Calculated properties

crystal; symmetry; theory; remark; bulk over shear modulus; longitudinal sound speed [km/s]; transverse sound speed [km/s]; mean sound speed [km/s]; Debye temperature [K]; minimum lattice thermal conductivity [W/(m K)]
tetragonal La2Ag4InSn3; P-4m2; r2SCAN meta-GGA; metallic, and in good metals electrons carry most of the heat; 2.65; 3.70; 1.85; 2.08; 213; 0.49